Simulation summary

At the r²SCAN level, TbNi₂H₆ (space group P4/mmm) shows an average screening-induced shift of the nickel 2p3/2 level of -0.22 eV.